DFT results

Cu4Au5Ga in P4/mmm, no. 123
functional: r²SCAN
volume: 15 Å³ per atom